DFT results

Within PBEsol on HSE06 geometries, the S$_{C}$–Ti$_{Si}$ center in 4H-silicon carbide (4H polytype, charge 0, spin 1, on the quasi-cubic site of C and the quasi-cubic site of Si, about C3v symmetry) is found to have a total spin population on the C atoms of 0.37 electrons, a total spin population on the S atoms of 0.12 electrons, a total spin population on the Si atoms of 0.50 electrons and a total spin population on the Ti atoms of 1.00 electrons.